Simulation summary

PdAsS in #198, pair: As S by PET-MAD, in a cluster expansion on structures that the potential relaxed and DFT didn't => cluster-expansion ordering energy based on a machine-learned interatomic potential 66 meV per atom